DFT results

r2SCAN+rVV10 run on triclinic iridium ditelluride in No. 2 finished: 45 component of the elastic stiffness tensor in Voigt notation = 1.0 GPa, 46 component of the elastic stiffness tensor in Voigt notation = 0.9 GPa, 56 component of the elastic stiffness tensor in Voigt notation = -14.8 GPa
r²SCAN run on copper selenate in No. 62 finished: 44 component of the elastic stiffness tensor in Voigt notation = 28.7 GPa, 55 component of the elastic stiffness tensor in Voigt notation = 36.1 GPa, 66 component of the elastic stiffness tensor in Voigt notation = 27.1 GPa
r2SCAN+rVV10 run on Ba2CuSi in R3m finished: 11 component of the elastic stiffness tensor in Voigt notation = 33.5 GPa, 12 component of the elastic stiffness tensor in Voigt notation = -1.6 GPa, 13 component of the elastic stiffness tensor in Voigt notation = 5.0 GPa, 33 component of the elastic stiffness tensor in Voigt notation = 34.5 GPa, 44 component of the elastic stiffness tensor in Voigt notation = 1.0 GPa, 14 component of the elastic stiffness tensor in Voigt notation = 0.8 GPa
r2SCAN+rVV10 run on Ba₂InCrTe₅ (barium indium chromium telluride) in No. 36 finished: 44 component of the elastic stiffness tensor in Voigt notation = 15.2 GPa, 55 component of the elastic stiffness tensor in Voigt notation = 26.3 GPa, 66 component of the elastic stiffness tensor in Voigt notation = 17.1 GPa